1. MgWNi6 (#123): DFT (r2SCAN) interband ε2 at 0.5 eV 17, interband ε2 at 0.75 eV 55, interband ε2 at 1 eV 63, interband ε2 at 1.25 eV 48, interband ε2 at 1.5 eV 49, interband ε2 at 2 eV 36
2. Hf2AlBi3 (#115): DFT (r2SCAN) interband ε2 at 3 eV 22, interband ε2 at 5 eV 11
3. CaAuBi (F-43m): r2SCAN+rVV10 interband ε2 at 0.5 eV 17, interband ε2 at 0.75 eV 14, interband ε2 at 1 eV 13, interband ε2 at 1.25 eV 15, interband ε2 at 1.5 eV 18, interband ε2 at 2 eV 19
4. Y8As3S4 (#12): DFT (r2SCAN) interband ε2 at 3 eV 5.1, interband ε2 at 5 eV 5.7
5. tin (#87): DFT (r2SCAN) interband ε2 at 3 eV 7.4, interband ε2 at 5 eV 2.5
6. LaIn2SnTe4 (#10): r2SCAN+rVV10 interband ε2 at 3 eV 20, interband ε2 at 5 eV 6.3
7. RhCuGa4 (#141): DFT (r2SCAN) interband ε2 at 3 eV 13, interband ε2 at 5 eV 4.7
8. Mg8IrAg2 (Immm): DFT (r2SCAN) interband ε2 at 0.5 eV 94, interband ε2 at 0.75 eV 65, interband ε2 at 1 eV 40, interband ε2 at 1.25 eV 26, interband ε2 at 1.5 eV 18, interband ε2 at 2 eV 14
9. ScZrSe3 (#12): DFT (r2SCAN) interband ε2 at 3 eV 9.0, interband ε2 at 5 eV 6.7
10. Y4NiTeSe2 (P2/m): r2SCAN+rVV10 interband ε2 at 0.5 eV 43, interband ε2 at 0.75 eV 26, interband ε2 at 1 eV 14, interband ε2 at 1.25 eV 7.9, interband ε2 at 1.5 eV 5.8, interband ε2 at 2 eV 7.2
11. ordered Hf0.75Ti0.25As (#156): DFT (r2SCAN) interband ε2 at 0.5 eV 53, interband ε2 at 0.75 eV 43, interband ε2 at 1 eV 36, interband ε2 at 1.25 eV 32, interband ε2 at 1.5 eV 25, interband ε2 at 2 eV 16
12. Ni2TiGe (#225): DFT (r2SCAN) interband ε2 at 0.5 eV 21, interband ε2 at 0.75 eV 21, interband ε2 at 1 eV 28, interband ε2 at 1.25 eV 19, interband ε2 at 1.5 eV 12, interband ε2 at 2 eV 17